DFT results

According to DFT-LDA, a neutral Ga vacancy (V_Ga) in Al3GaN4 in Pm-3m (simulation box of 32 atoms) (remark: doubtful: the moment doesn't fit the electron count, so bands are partly filled on this k-mesh) has a net spin moment of the cell of 0.807 μB and a largest spin moment on one atom of 0.074 μB.

At the mBJ level, substitutional Zn on the Al site (Zn_Al) (4-fold site) in Al4GeO8 in C2/m (25% Zn substitution) shows a net spin moment of the cell of 1 μB and a largest spin moment on one atom of 0.727 μB.

According to DFT (PBEsol), the neutral Pb self-interstitial (Pb_i) in clausthalite (PbSe) (simulation box of 32 atoms) (remark: doubtful) has a net spin moment of the cell of 0.438 μB and a largest spin moment on one atom of 0.021 μB.

According to DFT (PBE), a neutral Y vacancy (site 1 of 2) in Y2ScInN4 in R3m (32-atom cell) (remark: doubtful: the moment doesn't fit the electron count, so bands are partly filled on this k-mesh) has a net spin moment of the cell of 0.503 μB and a largest spin moment on one atom of 0.119 μB.